First-principles data

PBE0 predicts that half-Heusler ZrNiGe has a theoretical band gap of 1.5 eV.